Simulation summary

We ran transition-state theory on optB88-vdW//r²SCAN+rVV10 (no better than guessing on published processes) on the initial uptake of methoxo(methyl)bis(methylcyclopentadienyl)hafnium with no inhibitor on amorphous Si$_3$N$_4$ bearing 4.3 NH$_2$ and 4.3 NH nm⁻² compared with amorphous SiO$_2$ bearing 4.1 OH nm⁻² (precursor at 10 Pa) (remark: r2SCAN+rVV10 missed its lab check on sticking probabilities; first steps on ideal surfaces, not a film's selectivity; one patch of a glass that a learned potential made; the reference surface relaxed to a lower form; the slab has a lower form; this approach missed its lab check on selectivity) and found that its log10 of the uptake rate on Si3N4 over that on SiO2 (150 °C) is -6.7, its log10 of the uptake rate on Si3N4 over that on SiO2 (250 °C) is -7.1 and its log10 of the uptake rate on Si3N4 over that on SiO2 (350 °C) is -7.3.